Computed values

chalcopyrite AgGaSe2 (I-42d, #122), interstitial Ga (Ga_i), in the growth environment that most promotes this defect | r2SCAN+rVV10 with HSE06 band edges (remark: further charges may be stable) | ΔHf (EF = E_VBM + Eg/2) 2.11 eV
Mn(CO3)(O2) (P1) | r2SCAN+U+rVV10 | C44 8.1 GPa | C55 9.4 GPa | C66 28.6 GPa | C14 -2.6 GPa | C15 1.1 GPa | C16 -5.7 GPa
Bi3InO6 (R-3, #148) | r²SCAN | m*_pol (electron) 2.0 m₀
YOF (P21/c, #14) | r2SCAN with HSE06 band edges | p-type Fermi-level pinning energy relative to the valence band maximum 1.65 eV | n-type Fermi-level limit below the conduction band edge 0.77 eV